We ran GFN1-xTB (tight binding) on As_{S} in Pt₄SSe₆Te (space group P1) (1 in 4) and found that its density of states within about 0.4 eV of the Fermi energy is 0.312 states/eV per atom. When In substituting for Ir in Zr3IrRhAuZn3 (space group P3) (1 in 6) is calculated with r²SCAN+rVV10, the density of states within about 0.4 eV of the Fermi energy is 0.563 states/eV per atom. We ran r²SCAN+SOC on Y substituting for Sc (6-fold site) in Sc7Cl12 (space group R-3) (1 in 14) and found that its density of states within about 0.4 eV of the Fermi energy is 0.702 states/eV per atom. When ordered CdS₀.₂Te₀.₈ (space group C2/m) is calculated with PBEsol, the density of states within about 0.4 eV of the Fermi energy is 0.332 states/eV per atom. When Sn substituting for In (next to 4 Ag and 6 Au) in Au3Ag2In3 (space group C2/m) (1 in 9) is calculated with WC, the density of states within about 0.4 eV of the Fermi energy is 0.299 states/eV per atom. When HfTi2VSi8 (space group P1) is calculated with GAM, the density of states within about 0.4 eV of the Fermi energy is 0.439 states/eV per atom. We ran mBEEF on SrLaAs2O8 (space group I-4) and found that its density of states within about 0.4 eV of the Fermi energy is 0.780 states/eV per atom. When Pt₂Sn₃ (space group P6₃/mmc) is calculated with r²SCAN+rVV10, the density of states within about 0.4 eV of the Fermi energy is 0.306 states/eV per atom.